Computed values

DFT (r2SCAN) predicts that intermetallic Mg2Rh3Ga (space group Cmmm) has a ΔHf of -0.65 eV/atom.